First-principles data

r²SCAN run on MgYLiCl6 (space group P-31c, no. 163) finished: electron mass (in the ab plane) = 2.0 m_e, electron mass (along c) = 10 m_e
r²SCAN run on ZnAuIrHf (space group I-4m2, no. 119) finished: electrons per atom (filled shells, Hf 5d) = 3.3, band centre from the Fermi level (filled shells, Hf 5d) = -3.53 eV, electrons per atom (filled shells, Ir 5d) = 8.2, band centre from the Fermi level (filled shells, Ir 5d) = -3.18 eV, electrons per atom (filled shells, Au 5d) = 9.5, band centre from the Fermi level (filled shells, Au 5d) = -6.14 eV
r²SCAN run on Cu5Sr (space group F-43m, no. 216) finished: theoretical band gap = 0.0 eV
r2SCAN+U run on CuY4O7 (space group C2/m, no. 12) finished: formation energy = -3.4 eV per atom
r²SCAN run on shandite-type Tl2Ni3S2 finished: mean interband ε2 from 800 to 2500 nm = 23
r²SCAN run on Al8V (space group I4/mmm, no. 139) finished: colour CIELAB (L*) = 88, colour CIELAB (a*) = 0.00, colour CIELAB (b*) = -1, colour CIELAB (C*) = 1
r²SCAN run on Pd6NiMn5 (space group Immm, no. 71) finished: states at the Fermi level = 0.39 per eV per atom
r2SCAN+rVV10 run on indium monofluoride (space group Pbcm, no. 57) finished: electron mass (along c) = 0.24 m_e, electron mass (along b) = 0.32 m_e, electron mass (along a) = 0.50 m_e